First-principles data

Ag2AuCl3 (P-3m1, trigonal) by DFT-LDA (remark: doubtful) -> mean density of states in a window of roughly ±0.2 eV centred on E_F 0.053 states/eV per atom
HfWSbP (Imm2, orthorhombic), -2.4% biaxial strain in the (001) plane by DFT (PBE) -> mean density of states in a window of roughly ±0.2 eV centred on E_F 0.184 states/eV per atom, elastic strain energy 19.35 meV atom⁻¹, mean in-plane normal stress in the tension-positive convention -6.969 GPa
NbSnS4, 2D sheet by DFT (PBE) -> mean density of states in a window of roughly ±0.2 eV centred on E_F 0.476 states/eV per atom
Ni4Si3Ge (Pm), -2.25% biaxial strain in the (010) plane, other dimensions held by DFT (PBE) -> mean density of states in a window of roughly ±0.2 eV centred on E_F 0.268 states/eV per atom, elastic strain energy 13.83 meV atom⁻¹, mean in-plane normal stress in the tension-positive convention -8.060 GPa
W2Mo (Cmme, orthorhombic), +2.4% biaxial strain in the (001) plane by DFT-LDA -> mean density of states in a window of roughly ±0.2 eV centred on E_F 0.515 states/eV per atom, elastic strain energy 27.36 meV atom⁻¹, mean in-plane normal stress in the tension-positive convention 11.69 GPa
VTi3Si2Ge2 (Pm), -2.4% biaxial strain in the (010) plane by DFT (PBE) -> mean density of states in a window of roughly ±0.2 eV centred on E_F 0.532 states/eV per atom
rutile-type WO2 by revTPSS -> mean density of states in a window of roughly ±0.2 eV centred on E_F 0.243 states/eV per atom
NbWS2Se2, sheet by DFT (PBEsol) -> mean density of states in a window of roughly ±0.2 eV centred on E_F 0.530 states/eV per atom
ZrTiTa2Si2 (Amm2, orthorhombic), at 12 GPa by DFT-LDA -> mean density of states in a window of roughly ±0.2 eV centred on E_F 0.826 states/eV per atom
AgPt (P-6m2, hexagonal) by BLYP -> mean density of states in a window of roughly ±0.2 eV centred on E_F 0.456 states/eV per atom, ⟨v_F⟩ 7.816 10⁵ m/s, directionally averaged bare plasma frequency 6.583 eV, Drude ħω_p (ab-plane component) 7.168 eV, intraband plasma energy for polarisation parallel to the c axis 5.222 eV, directionally averaged resistivity–mean free path product 9.099 10⁻¹⁶ Ω m²
AuB3P3 (Pm, monoclinic) by GFN1-xTB (tight binding) -> mean density of states in a window of roughly ±0.2 eV centred on E_F 0.213 states/eV per atom
WMo2CrN4 (P3m1, trigonal), -1.5% uniaxial strain along [0001] by DFT (PBEsol) -> mean density of states in a window of roughly ±0.2 eV centred on E_F 0.501 states/eV per atom, elastic strain energy 5.008 meV atom⁻¹, uniaxial stress σ (positive in tension) -11.13 GPa
ordered TiSi0.5Ge0.5 (C2/m, monoclinic), +2.4% biaxial strain in the (001) plane, other dimensions held by DFT (PBE) -> mean density of states in a window of roughly ±0.2 eV centred on E_F 0.587 states/eV per atom, elastic strain energy 13.72 meV atom⁻¹, mean in-plane normal stress in the tension-positive convention 5.508 GPa
IrCoAl2 (P4/mmm), +3.6% uniaxial strain along [001] by DFT (PBEsol) -> mean density of states in a window of roughly ±0.2 eV centred on E_F 0.359 states/eV per atom, ⟨v_F⟩ 3.920 10⁵ m/s, spin polarization around the Fermi energy 33.67 %, largest atomic spin magnetic moment 0.296 μ_B, elastic strain energy 11.59 meV atom⁻¹, uniaxial stress σ (positive in tension) 6.999 GPa
MgHfBi2 (R-3m, rhombohedral) by DFT-LDA -> mean density of states in a window of roughly ±0.2 eV centred on E_F 0.378 states/eV per atom, ⟨v_F⟩ 5.403 10⁵ m/s
MoTe2, 2D sheet, +1.5% uniaxial strain along a shortest lattice vector by DFT (PBE) (remark: doubtful) -> mean density of states in a window of roughly ±0.2 eV centred on E_F 0.160 states/eV per atom
Co2CO (P-6m2) by PBEsol+U -> mean density of states in a window of roughly ±0.2 eV centred on E_F 0.292 states/eV per atom, ⟨v_F⟩ 3.728 10⁵ m/s, spin polarization around the Fermi energy 22.55 %, largest atomic spin magnetic moment 1.886 μ_B
TaNbAsP (Imm2), -2.4% biaxial strain in the (010) plane by r2SCAN meta-GGA -> mean density of states in a window of roughly ±0.2 eV centred on E_F 0.148 states/eV per atom, elastic strain energy 17.99 meV atom⁻¹, mean in-plane normal stress in the tension-positive convention -7.317 GPa
Ag4In (P-6m2, hexagonal), +2.4% biaxial strain in the (0001) plane by DFT (PBEsol) -> mean density of states in a window of roughly ±0.2 eV centred on E_F 0.259 states/eV per atom, mean in-plane normal stress in the tension-positive convention 3.170 GPa
BaCuGaP2 (I-4m2, tetragonal) by DFT (PBEsol) (remark: doubtful) -> mean density of states in a window of roughly ±0.2 eV centred on E_F 0.116 states/eV per atom
CeRu2Si2 (I4/mmm, tetragonal) by RPBE (remark: doubtful) -> mean density of states in a window of roughly ±0.2 eV centred on E_F 1.127 states/eV per atom
NiCu7 (C2/m), -1.2% biaxial strain in the (001) plane by DFT-LDA -> mean density of states in a window of roughly ±0.2 eV centred on E_F 0.362 states/eV per atom, elastic strain energy 3.876 meV atom⁻¹, mean in-plane normal stress in the tension-positive convention -5.176 GPa
Fe3AlB (Pm-3m, cubic), on the lattice of Fe3AlC by DFT (PBEsol) -> mean density of states in a window of roughly ±0.2 eV centred on E_F 0.796 states/eV per atom, spin polarization around the Fermi energy -44.46 %, largest atomic spin magnetic moment 1.364 μ_B
Mn3Fe4Co (C2/m, monoclinic), +2% uniaxial strain along [100] by DFT (PBEsol) (remark: doubtful) -> mean density of states in a window of roughly ±0.2 eV centred on E_F 0.986 states/eV per atom, spin polarization around the Fermi energy 44.50 %, largest atomic spin magnetic moment 2.382 μ_B, elastic strain energy 4.158 meV atom⁻¹, uniaxial stress σ (positive in tension) 6.153 GPa